Calculated properties

Crystal & Space group & Theory & E$_{mix}$ (ref. PbSn$_{3}$S$_{4}$ and PbSn$_{3}$Se$_{4}$, both Pm) [meV atom⁻¹] \\
\hline
Pb2 S3 Se5 Sn6 & Cm, no. 8 & rev-vdW-DF2 & 9.011 \\